MgIn2HfO6 (R3) by r²SCAN+D3(BJ) => effective mass of electrons 0.34 m0
NaAgZnSiTe₄ (I-4) by LDA => effective mass of electrons 0.13 m0